When an O atom (bonded to 1 In and 2 Ga; to 2 In and 1 Ga without the defect; 1.85 Å from the defect) at an O vacancy holding one H (charge +1; as H on metal; the missing O was bonded to 1 In and 2 Ga; nearest metals Ga at 1.5 Å, Ga at 2.0 Å, In at 2.5 Å, In at 3.2 Å and Ga at 3.6 Å) in amorphous InGaZnO4 (cooled at 3 K/ps) is calculated with r²SCAN (remark: such values missed their lab check; a learned potential made the glass; includes a lasting rearrangement of the glass), the quadrupole coupling C_Q of ¹⁷O is 5.80 MHz and the field-gradient asymmetry η is 0.38.